| crystal | space group | theory | result |
|---|---|---|---|
| FeCo3Ni8 | #162 | MACE-MPA-0 (machine-learned potential) | C44 79.59 GPa; polycrystalline Poisson's ratio ν (Hill average) 0.301; polycrystalline longitudinal sound velocity 6.161 km s⁻¹; speed of sound (shear waves, polycrystal) 3.285 km s⁻¹; elastic-constant Debye temperature TD 490.5 K |
| Ti2Pt | #139 | EAM (force field) | C44 83.30 GPa; polycrystalline Poisson's ratio ν (Hill average) 0.408; polycrystalline longitudinal sound velocity 4.429 km s⁻¹; speed of sound (shear waves, polycrystal) 1.749 km s⁻¹; elastic-constant Debye temperature TD 229.7 K |
| ScAu4 | #87 | MACE-MPA-0 (machine-learned potential) | C44 44.93 GPa; polycrystalline Poisson's ratio ν (Hill average) 0.389; polycrystalline longitudinal sound velocity 3.370 km s⁻¹; speed of sound (shear waves, polycrystal) 1.438 km s⁻¹; elastic-constant Debye temperature TD 183.9 K |
| La3Bi2S | #164 | MACE-MPA-0 (machine-learned potential) | C44 43.22 GPa; polycrystalline Poisson's ratio ν (Hill average) 0.271; polycrystalline longitudinal sound velocity 3.448 km s⁻¹; speed of sound (shear waves, polycrystal) 1.934 km s⁻¹; elastic-constant Debye temperature TD 200.4 K |
| Be2GeSiP4 | #82 | MACE-MPA-0+D3(BJ) (machine-learned potential) | C44 74.57 GPa; polycrystalline Poisson's ratio ν (Hill average) 0.270; polycrystalline longitudinal sound velocity 7.514 km s⁻¹; speed of sound (shear waves, polycrystal) 4.221 km s⁻¹; elastic-constant Debye temperature TD 548.6 K |
| Ti2PtNiAl2 | #187 | EAM (force field) | C44 10.97 GPa; polycrystalline Poisson's ratio ν (Hill average) 0.401; polycrystalline longitudinal sound velocity 4.276 km s⁻¹; speed of sound (shear waves, polycrystal) 1.739 km s⁻¹; elastic-constant Debye temperature TD 233.4 K |
| CaCo2SiP | I4mm | MACE-MPA-0 (machine-learned potential) | C44 73.39 GPa; polycrystalline Poisson's ratio ν (Hill average) 0.207; polycrystalline longitudinal sound velocity 5.947 km s⁻¹; speed of sound (shear waves, polycrystal) 3.614 km s⁻¹; elastic-constant Debye temperature TD 484.4 K |
| Mo4Cr9 | #166 | PET-OMat-S (machine-learned potential) | C44 52.35 GPa; highest Gamma-point phonon wavenumber of the calculated cell 385.1 cm^-1; polycrystalline Poisson's ratio ν (Hill average) 0.375; polycrystalline longitudinal sound velocity 6.059 km s⁻¹; speed of sound (shear waves, polycrystal) 2.710 km s⁻¹; elastic-constant Debye temperature TD 386.9 K |
| Sc4Zn3Si | #166 | PET-OMat-S (machine-learned potential) | C44 30.53 GPa; polycrystalline Poisson's ratio ν (Hill average) 0.308; polycrystalline longitudinal sound velocity 5.225 km s⁻¹; speed of sound (shear waves, polycrystal) 2.753 km s⁻¹; elastic-constant Debye temperature TD 346.9 K |
| Na2Ta2SeS3 | #156 | PET-OMAD-S (machine-learned potential) | C44 40.35 GPa; polycrystalline Poisson's ratio ν (Hill average) 0.243; polycrystalline longitudinal sound velocity 4.566 km s⁻¹; speed of sound (shear waves, polycrystal) 2.659 km s⁻¹; elastic-constant Debye temperature TD 335.1 K |
| La4Te3S | #166 | PET-OMat-S (machine-learned potential) | C44 48.07 GPa; polycrystalline Poisson's ratio ν (Hill average) 0.304; polycrystalline longitudinal sound velocity 3.819 km s⁻¹; speed of sound (shear waves, polycrystal) 2.026 km s⁻¹; elastic-constant Debye temperature TD 212.9 K |
| Zr10Ga3Bi3 | #189 | PET-OMat-S (machine-learned potential) | C44 34.74 GPa; polycrystalline Poisson's ratio ν (Hill average) 0.325 |
| MgLuNO | P4/mmm | r2SCAN | C44 140.2 GPa; polycrystalline Poisson's ratio ν (Hill average) 0.189; polycrystalline longitudinal sound velocity 6.604 km s⁻¹; speed of sound (shear waves, polycrystal) 4.092 km s⁻¹; elastic-constant Debye temperature TD 588.8 K |
| Sr2CuSi2O7 | #113 | PBEsol | C44 29.95 GPa; highest spin moment of any atom 0.622 μB; polycrystalline Poisson's ratio ν (Hill average) 0.318; polycrystalline longitudinal sound velocity 5.931 km s⁻¹; speed of sound (shear waves, polycrystal) 3.065 km s⁻¹; elastic-constant Debye temperature TD 426.2 K |
| CsMgBi | #129 | PET-MAD-S 1.6 (machine-learned potential) | C44 8.51 GPa; polycrystalline Poisson's ratio ν (Hill average) 0.228; polycrystalline longitudinal sound velocity 2.531 km s⁻¹; speed of sound (shear waves, polycrystal) 1.503 km s⁻¹; elastic-constant Debye temperature TD 146.9 K |
| Rb2PtC6N6 | #162 | PBEsol | C44 9.54 GPa; polycrystalline Poisson's ratio ν (Hill average) 0.351; polycrystalline longitudinal sound velocity 2.944 km s⁻¹; speed of sound (shear waves, polycrystal) 1.411 km s⁻¹; elastic-constant Debye temperature TD 165.7 K |